Calculated properties

Q: What does r2SCAN give for a neutral vacant silicon site (Va_Si) in C54 TiSi2 (36-atom cell, Si-rich) (remark: doubtful: it includes the strain energy of another functional's geometry)?
A: The defect formation energy is 2.36 eV.

Q: What does PBEsol give for a neutral vacant sulfur site (Va_S) in tetragonal AgGaS2 (32-atom cell, from the pure elements) (remark: doubtful)?
A: The defect formation energy is 2.29 eV.

Q: What does PET-OMAD-S (machine-learned potential) give for neutral phosphorus on the nitrogen site (P_N) (site 1 of 5) in Ga3Al3N5P in P3m1 (36-atom cell, from the pure elements)?
A: The defect formation energy is 2.63 eV.

Q: What does PET-OMat-S (machine-learned potential) give for a neutral Sn interstitial in SnSi2Ge3 in P1 (24-atom cell, from the pure elements)?
A: The defect formation energy is 2.58 eV.

Q: What does PBEsol give for a neutral vacant tungsten site (Va_W) in WMoO6 in P4mm (32-atom cell, from the pure elements)?
A: The defect formation energy is 17.43 eV.

Q: What does PBEsol give for a neutral vacant titanium site (Va_Ti) (next to 1 C and 2 N) in HfTi3CN in Amm2 (24-atom cell, from the pure elements)?
A: The defect formation energy is 4.21 eV.

Task: estimate the PBE result for a neutral vacant aluminum site (Va_Al) in RhCoAl2 in P4/mmm (32-atom cell, from the pure elements).
Answer: defect formation energy 2.84 eV

Task: estimate the WC result for neutral arsenic on the indium site (As_In) (site 2 of 2) in In4GaAs5 in Cm (30-atom cell, from the pure elements) (remark: doubtful: it includes the strain energy of another functional's geometry).
Answer: defect formation energy 1.67 eV

Q: What does SevenNet-0 (machine-learned potential) give for the neutral oxygen self-interstitial (O_i) in LaZnPO in Pmmn (under +0.5% of biaxial strain in the (100) plane (on the ordered crystal's own axes), 32-atom cell, from the pure elements)?
A: The defect formation energy is -1.55 eV.

Task: estimate the PBEsol result for a neutral vacant boron site (Va_B) (site 4 of 9) in B12P6As3BiSb2 in Pm (24-atom cell, from the pure elements).
Answer: defect formation energy 1.18 eV

Task: estimate the PBE result for neutral sulfur on the selenium site (S_Se) (site 2 of 3) in W2SSe3 in P3m1 (24-atom cell, from the pure elements) (remark: doubtful: it includes the strain energy of another functional's geometry).
Answer: defect formation energy -0.54 eV

Task: estimate the SevenNet-l3i5+D3(BJ) (machine-learned potential) result for a neutral vacant oxygen site (Va_O) in anatase HfO2 (30-atom cell, O-rich).
Answer: defect formation energy 6.95 eV